{"compound": "SrAuO2", "space_group": "C2/m", "system": "interstitial He", "method": "r2SCAN", "M_tot(host cell + one He atom) − M_tot(host cell) [μ_B]": 0.00}
{"compound": "Hf₂CAs", "space_group": "P6₃/mmc, #194", "method": "r2SCAN, for its lowest face", "surface energy γ [J/m2]": 1.52, "workfunction ϕ [eV]": 4.18}
{"compound": "TbNi₆Si₄(20-21)", "space_group": "P-6m2, #187", "method": "r2SCAN", "Ead of O using r²SCAN [eV]": -1.22, "Ead of C using r²SCAN [eV]": 2.26, "r2SCAN adsorption energy of C relative to that of O [eV]": 3.48}
{"compound": "GdPdCu₄(110)", "space_group": "F-43m, #216", "method": "r2SCAN", "surface formation energy [J/m2]": 1.61}